Simulation summary

CH2-bridged OSG (SiCOH) with CH2 at 25% of the bridging sites (modeled as Si32C16O48H32), reaction Si-C + H2O → Si-OH + H-C of one molecule with one Si-C bond, one typical bond, r = 1.86 Å, θ(Si–C–X) = 106°/109°/117°, nearest neighbors of attacked Si: 3 O and 1 C, of leaving C: 2 H and 2 Si by r2SCAN+rVV10 (remark: this method missed its lab check on reaction energies; the glass is a bond-switching model) -> ΔG of reaction at 25 °C, 1 bar per gas 0.20 eV, ΔG of reaction at 400 °C, 1 bar per gas 0.79 eV, ΔG of reaction at 900 °C, 1 bar per gas 1.53 eV
anatase TiO2 supercell of 16 formula units with 4 Ti replaced by Al and 2 O vacancies, energetically most favorable arrangement found, stress-free cell (P-1) by HSE06 on r2SCAN+rVV10 geometries (remark: not checked against measurements; a lower form of the anatase cell exists) -> computed band gap 4.6 eV
clean α-Al2O3(0001), surface Al atom (bonded to 5 O; 1.5 Å below the adsorbate-free surface's top heavy atom) beside intact adsorbed hexafluoroacetylacetone (enol), θ = 0.73 nm⁻² by HSE06 ΔSCF on r2SCAN+rVV10 geometries (remark: its lab check passed, but had no case like this; its calibration, in a metal, may not carry over; at best metastable, as a reacted form is lower; a bond of the surface opens) -> Al 2p3/2 core ionization energy (relative to the vacuum level of the surface with no adsorbate, calibrated using one experimental peak) 78.88 eV
amorphous InGaZnO4 with a low mass density of 5.53 g cm⁻³, O atom (neighbours Zn at 1.95 Å (which has 4 O), Zn at 1.95 Å (5 O), In at 2.04 Å (5 O); 2.46 Å from the defect) at interstitial H (charge -1; as H on metal; nearest metals In at 1.7 Å, Zn at 2.7 Å, In at 2.7 Å, Zn at 3.9 Å and Ga at 3.9 Å) by r2SCAN meta-GGA (remark: not checked against measurements; a learned potential made the glass; usually not the lowest form at this charge; includes a lasting rearrangement of the glass; without the cell's charged background, about 0.2 eV higher per unit of positive charge; with the core hole its sign may differ) -> O 1s binding energy shift in the initial-state approximation, relative to the O mean in the pristine film -0.86 eV, O 1s BE shift (initial state only, same atom, defective minus pristine) -0.71 eV
HZO [Pc], hafnium vacancy, polar orthorhombic phase, Hf and Zr in alternate (001) planes, charge -3, spin 1/2, about C1 symmetry, nucleus: Hf with 7 O at 2.04 to 2.26 Å, 3.21 Å from the atom with the most spin by HSE06 hybrid DFT (remark: this charge is never the stable one; the isotropic part lacks core polarization) -> ¹⁷⁷Hf Fermi contact hyperfine interaction -2.84 MHz, axial part (A∥ − A_iso)/2 of the ¹⁷⁷Hf hyperfine tensor -0.12 MHz
decomposition of adsorbed CHCC to adsorbed CH and adsorbed C2 on Al-terminated θ-CuAl2(001) by harmonic transition-state theory on rev-vdW-DF2 (remark: this method missed its lab check on barriers) -> 300 °C reverse rate constant per site at unit coverages, log10(k/s⁻¹) 1.0
gas-phase reaction GaH2(OEt) → GaH(OEt) + H by ωB97M-V//PBE0-D3(BJ) (remark: not checked against measurements) -> bond strength as the dissociation enthalpy at T = 298 K 332.4 kJ/mol, ΔG (298 K, 1 bar) 297 kJ/mol, ΔG (500 K, 1 bar) 272 kJ/mol, ΔG (700 K, 1 bar) 247 kJ/mol
wurtzite GaN with 25% Mg and 12.5% Nb on the cation sublattice, cell relaxed to zero stress, single Ga30Mg12Nb6N48 SQS, all units switched together via the layered hexagonal phase by DFT-LDA (remark: the same calculation in r2SCAN+rVV10 missed its lab check; real films switch at far lower fields) -> intrinsic coercive field from the maximum slope of the switching path, forward 20.2 MV/cm, theoretical intrinsic coercivity from the steepest slope of the polarization-reversal path, backward 19.5 MV/cm
2H-MoSe2 (P63/mmc) with As on 6.25% of the Se sites (2.0×10²¹ cm⁻³), bulk layered crystal, periodic array of neutral dopants, at the undoped r2SCAN+rVV10 lattice, no spin-orbit coupling by r2SCAN on r2SCAN+rVV10 geometries (remark: not checked against measurements) -> doping shift ΔEv of the lowest-energy component of the split VB edge -0.501 eV, spectral weight of the lowest VBM-derived level 17 %, shift of the second-lowest VBM sublevel (doped − undoped) 0.270 eV, spectral weight of the second-lowest sublevel of the split valence band edge 80 %
a Ge vacancy near the interface of pseudomorphic Si0.5Ge0.5 on Si(001), 7.8 Å into the Si0.5Ge0.5 from interface 1, at a site bonded to 2 Ge + 2 Si by r2SCAN meta-GGA (remark: one site in one model; a nearby site is lower; a lower state of another sort isn't counted; the same calculation in HSE06 missed its lab check) -> energy of the 0/-1 transition level relative to the valence-band edge of Si0.5Ge0.5 0.13 eV, energy of the -1/-2 transition level relative to the valence-band edge of Si0.5Ge0.5 0.26 eV
tetragonal HfO2:Sn (P42/nmc, Sn at 6.25% of cations), coherent with the (111) plane of the polar phase at -2% biaxial strain, in its own most stable orientation, one SQS supercell (Hf30Sn2O64) by r2SCAN+rVV10 (remark: not checked against measurements; the tetragonal cell is distorted, and is tetragonal only on average) -> shortest pseudocubic lattice parameter 5.093 angstrom, middle pseudocubic lattice parameter 5.097 angstrom, length of the longest pseudocubic cell edge 5.256 angstrom
amorphous HfO2 film surface with an areal OH density of 6.7/nm², (1,3-cyclohexadiene)(p-cymene)ruthenium adsorbed, at a gas pressure of 10 Pa, in a 1.19 nm² simulation cell by transition-state theory on ωB97M-V//r2SCAN+rVV10 (remark: not checked against measurements; one patch of a glass that a learned potential made) -> common logarithm of the fraction of sites occupied by the intact molecule at equilibrium at 250 °C, disregarding reactions -0.3
gas-phase reaction YCp3(PMe3) → YCp3 + PMe3 by ωB97M(2)//PBE0-D3(BJ) (remark: not checked against measurements) -> bond strength as the dissociation enthalpy at T = 298 K 89.6 kJ/mol
silicon [Fd-3m], Tl_Si at the ESF on the (111) plane, charge q = -1, vs. the same site in the bulk crystal by HSE06 on r2SCAN geometries (VASP) (remark: not checked against measurements) -> E_site at d = 1.2 Å from the fault center (cubic layer) -0.020 eV, site energy at 2.0 Å from the fault center (hexagonal stacking) -0.080 eV, site energy at 4.3 Å from the fault center (hexagonal stacking) -0.084 eV
polar orthorhombic (Pca21) ZrO2 with La on 6.25% of the cation sites and compensating vacancies on 1.56% of the O sites, with the dopants filling adjacent cation planes in turn, normal to the polar phase's c axis, stress-free, Zr30La2O63 cell by r2SCAN+rVV10 (remark: not checked against measurements) -> ⟨ε∞⟩ 5.02
organosilicate glass (SiCOH) with one methyl group to three Si (modelled as Si30C10O55H30), reaction Si-CH3 + HF → Si-F + CH4 of one molecule with one Si-CH3 bond, at one 1.83 Å bond picked for a low product, with the attacked Si bonded to 3 O and 1 C, and the leaving C to 3 H and 1 Si at angles of 110°, 111° and 112° to the bond by r2SCAN+rVV10 (remark: the glass is a bond-switching model) -> ZPE(pre-reaction complex) − ZPE(free molecule) − ZPE(empty glass) 0.09 eV, zero-point energy (ZPE) contribution to the transition state energy, referenced to the isolated molecule and the empty glass -0.03 eV, ΔE_ZPE for the reaction of the free gas with the empty glass, with the by-product removed to the gas phase 0.03 eV